First-principles data

Nb(CH2)(CH3)2Cl2 + H2O abstraction channel of the gas-phase Nb(CH3)3Cl2 + OH reaction by transition-state theory with Eckart tunneling on CCSD(T)//ωB97X-D3(BJ) (remark: not checked against measurements; its basis overbinds saddles with such heavy atoms, so the barrier is probably too low) => log10 of the high-pressure-limit rate constant (cm³ molecule⁻¹ s⁻¹) at 100 °C -12.6, log10 of the high-pressure-limit rate constant (cm³ molecule⁻¹ s⁻¹) at 200 °C -12.5, log10 of the high-pressure-limit rate constant (cm³ molecule⁻¹ s⁻¹) at 300 °C -12.4, log10 of the high-pressure-limit rate constant (cm³ molecule⁻¹ s⁻¹) at 400 °C -12.3
gas-phase ligand exchange via proton transfer RhF6 + CH3CH(CH3)OH → Rh(CH3CH(CH3)O)F5 + HF by transition-state theory with Eckart tunneling on ωB97M-V//ωB97X-D3(BJ) (remark: this method missed its lab check on rates; in ωB97M-V at 300 °C it's limited by collisions, so only an upper bound; needs a change of spin, so may be far slower; overstated, as the saddle lies below the reactants) => log10 k at 100 °C (quartet path, high-pressure limit, k in cm³ molecule⁻¹ s⁻¹) -9.5, log10 k at 200 °C (quartet path, high-pressure limit, k in cm³ molecule⁻¹ s⁻¹) -9.4, log10 k at 300 °C (quartet path, high-pressure limit, k in cm³ molecule⁻¹ s⁻¹) -9.4, log10 k at 400 °C (quartet path, high-pressure limit, k in cm³ molecule⁻¹ s⁻¹) -9.4
gas-phase HBr activation by RhCl(CO) through oxidative addition to yield RhHBrCl(CO) by transition-state theory with Eckart tunneling on PW6B95-D3(BJ)//ωB97X-D3(BJ) (remark: the same calculation in ωB97M-V missed its lab check on rates; needs a change of spin, so may be far slower; may be far slower at low pressure; a path in another spin may be far faster) => triplet-channel log₁₀[k∞(100 °C)/(cm³ molecule⁻¹ s⁻¹)] -13.3, triplet-channel log₁₀[k∞(200 °C)/(cm³ molecule⁻¹ s⁻¹)] -13.0, triplet-channel log₁₀[k∞(300 °C)/(cm³ molecule⁻¹ s⁻¹)] -12.7, triplet-channel log₁₀[k∞(400 °C)/(cm³ molecule⁻¹ s⁻¹)] -12.5
exchange reaction MoO2I2(g) + SiCl4(g) → MoO2ClI(g) + SiCl3I(g) by transition-state theory with Eckart tunneling on PBE0-D3(BJ)//ωB97X-D3(BJ) (remark: not checked against measurements) => log10 of the high-pressure-limit rate constant (cm³ molecule⁻¹ s⁻¹) at 100 °C -32.2, log10 of the high-pressure-limit rate constant (cm³ molecule⁻¹ s⁻¹) at 200 °C -28.6, log10 of the high-pressure-limit rate constant (cm³ molecule⁻¹ s⁻¹) at 300 °C -26.2, log10 of the high-pressure-limit rate constant (cm³ molecule⁻¹ s⁻¹) at 400 °C -24.5
gas-phase abstraction SiH(N(CH3)2)3 + H → SiH(N(CH2)(CH3))(N(CH3)2)2 + H2 by transition-state theory with Eckart tunneling on r2SCAN-D4//ωB97X-D3(BJ) => log10 of the high-pressure-limit rate constant (cm³ molecule⁻¹ s⁻¹) at 100 °C -8.8, log10 of the high-pressure-limit rate constant (cm³ molecule⁻¹ s⁻¹) at 200 °C -8.9, log10 of the high-pressure-limit rate constant (cm³ molecule⁻¹ s⁻¹) at 300 °C -9.0, log10 of the high-pressure-limit rate constant (cm³ molecule⁻¹ s⁻¹) at 400 °C -9.1
the gas-phase abstraction RhH(CO)4 + O → Rh(CO)4 + OH by transition-state theory with Eckart tunneling on PW6B95-D3(BJ)//ωB97X-D3(BJ) (remark: not checked against measurements; a lower saddle may exist; overstated, as the saddle lies below the reactants) => log10 of the high-pressure-limit rate constant (cm³ molecule⁻¹ s⁻¹) at 100 °C -10.2, log10 of the high-pressure-limit rate constant (cm³ molecule⁻¹ s⁻¹) at 200 °C -10.4, log10 of the high-pressure-limit rate constant (cm³ molecule⁻¹ s⁻¹) at 300 °C -10.5, log10 of the high-pressure-limit rate constant (cm³ molecule⁻¹ s⁻¹) at 400 °C -10.5
gas-phase H2O activation by Mo(C6H6)(CO)2 through oxidative addition to yield MoH(C6H6)(OH)(CO)2 by transition-state theory with Eckart tunneling on r2SCAN-D4//ωB97X-D3(BJ) (remark: the same calculation in ωB97M-V missed its lab check on rates; may be far slower at low pressure) => log10 of the high-pressure-limit rate constant (cm³ molecule⁻¹ s⁻¹) at 100 °C -14.3, log10 of the high-pressure-limit rate constant (cm³ molecule⁻¹ s⁻¹) at 200 °C -14.1, log10 of the high-pressure-limit rate constant (cm³ molecule⁻¹ s⁻¹) at 300 °C -13.9, log10 of the high-pressure-limit rate constant (cm³ molecule⁻¹ s⁻¹) at 400 °C -13.7
the gas-phase abstraction Co(acac)2 + OH → Co(CH3C(O)CHC(CH2)O)(acac) + H2O, acac: acetylacetonate by transition-state theory with Eckart tunneling on PBE0-D3(BJ)//ωB97X-D3(BJ) (remark: not checked against measurements) => log10 of the high-pressure-limit rate constant (cm³ molecule⁻¹ s⁻¹) at 100 °C -10.6, log10 of the high-pressure-limit rate constant (cm³ molecule⁻¹ s⁻¹) at 200 °C -11.1, log10 of the high-pressure-limit rate constant (cm³ molecule⁻¹ s⁻¹) at 300 °C -11.3, log10 of the high-pressure-limit rate constant (cm³ molecule⁻¹ s⁻¹) at 400 °C -11.4
gas-phase ligand exchange Cu(P(CH3)3)Cp + Al(CH3)3 → Cu(P(CH3)3)(CH3) + Al(CH3)2Cp by transition-state theory with Eckart tunneling on PBE0-D3(BJ)//ωB97X-D3(BJ) (remark: not checked against measurements; in ωB97M-V at 300 °C it's limited by the products' separation, so only an upper bound; overstated, as the saddle lies below the reactants) => log10 of the high-pressure-limit rate constant (cm³ molecule⁻¹ s⁻¹) at 100 °C -17.6, log10 of the high-pressure-limit rate constant (cm³ molecule⁻¹ s⁻¹) at 200 °C -15.8, log10 of the high-pressure-limit rate constant (cm³ molecule⁻¹ s⁻¹) at 300 °C -14.7, log10 of the high-pressure-limit rate constant (cm³ molecule⁻¹ s⁻¹) at 400 °C -14.0
gas-phase protolysis Ru(CH3)Cp(CO)2 + HCOOH → Ru(HCOO)Cp(CO)2 + CH4 by transition-state theory with Eckart tunneling on PW6B95-D3(BJ)//ωB97X-D3(BJ) (remark: the same calculation in ωB97M-V missed its lab check on rates; one step's saddle wasn't found in DFT) => log10 of the high-pressure-limit rate constant (cm³ molecule⁻¹ s⁻¹) at 100 °C -29.9, log10 of the high-pressure-limit rate constant (cm³ molecule⁻¹ s⁻¹) at 200 °C -26.7, log10 of the high-pressure-limit rate constant (cm³ molecule⁻¹ s⁻¹) at 300 °C -24.5, log10 of the high-pressure-limit rate constant (cm³ molecule⁻¹ s⁻¹) at 400 °C -23.0
protolytic elimination of CH4 from Ta(CH3)3Cl2 + HCl to form Ta(CH3)2Cl3 in the gas phase by transition-state theory with Eckart tunneling on PBE0-D3(BJ)//ωB97X-D3(BJ) (remark: the same calculation in ωB97M-V missed its lab check on rates) => log10 of the high-pressure-limit rate constant (cm³ molecule⁻¹ s⁻¹) at 100 °C -16.9, log10 of the high-pressure-limit rate constant (cm³ molecule⁻¹ s⁻¹) at 200 °C -16.1, log10 of the high-pressure-limit rate constant (cm³ molecule⁻¹ s⁻¹) at 300 °C -15.6, log10 of the high-pressure-limit rate constant (cm³ molecule⁻¹ s⁻¹) at 400 °C -15.1
gas-phase Ir(1,5-cod)Cp + N2H4 ⟶ Ir(NH2NH)(1,5-cod) + CpH, cod: 1,5-cyclooctadiene by transition-state theory with Eckart tunneling on PBE0-D3(BJ)//ωB97X-D3(BJ) (remark: the same calculation in ωB97M-V missed its lab check on rates) => log10 of the high-pressure-limit rate constant (cm³ molecule⁻¹ s⁻¹) at 100 °C -31.9, log10 of the high-pressure-limit rate constant (cm³ molecule⁻¹ s⁻¹) at 200 °C -28.3, log10 of the high-pressure-limit rate constant (cm³ molecule⁻¹ s⁻¹) at 300 °C -25.9, log10 of the high-pressure-limit rate constant (cm³ molecule⁻¹ s⁻¹) at 400 °C -24.2